When Na2ZnSiO4 in Pc is calculated with HSE, the theoretical minimum vertical gap between the valence and conduction bands is 5.37 eV.
We ran r2SCANh on Ta3GaC2 in P63/mmc, #194 and found that its average volume per atom is 13.1 Å³ per atom.